Computed values

compound, symmetry, system, theory, remark, ΔHf [eV atom⁻¹]
Pb₄MgSe₃Te₂, "R3̄m, no. 166", -, hybrid DFT (HSE06), -, -0.7
RuAg₂O₂F₄, "C2/m, no. 12", -, DFT (r2SCAN), -, -1.3
CFN, "Pmmn, no. 59", -, r²SCAN+D3(BJ), -, -0.1
CsMg2Zn2As3, Pmmm, -, WC, doubtful: it includes the strain energy of another functional's geometry, -0.5
Fe₆AlGe, "P4/mmm, no. 123", -, DFT (r2SCAN), -, -0.1
VNi4Si5, P3m1, -, MACE-MPA-0 (machine-learned potential), -, -0.3
Na₂InAlSe₄, "I4̄, no. 82", -, WC, -, -0.9
Zr₃SiP, "Cmcm, no. 63", -, PET-MAD-S 1.6 (machine-learned potential), doubtful: it relaxed to a cell whose proportions differ from the given one's by over 8%, -1.1
HfZr₂S₅Te, "P1, no. 1", "P1 site ordering, fraction of unlike pairs = 44%", r²SCAN+D3(BJ), -, -1.7
Li₃AcAs₂, "P3̄m1, no. 164", -, r²SCAN+SOC, -, -1.2
YAu₅Al₂, "I4/mmm, no. 139", -, DFT-PBEsol, -, -0.5
Y₅AsSe₄, "Immm, no. 71", -, vdW-DF3-opt1, doubtful: it includes the strain energy of another functional's geometry, -1.9
LaZr₂Ir₂, "I4/mmm, no. 139", -, BEEF-vdW, -, -0.8
HgCd₂S₂Te, "P3m1, no. 156", -, AM05, doubtful: it includes the strain energy of another functional's geometry, -0.4
Hg₅ZnSTe₅, "P3m1, no. 156", -, r²SCAN+rVV10, -, -0.2
Na₄GaBr₅, "C2/m, no. 12", -, PET-OMat-S (machine-learned potential), -, -1.5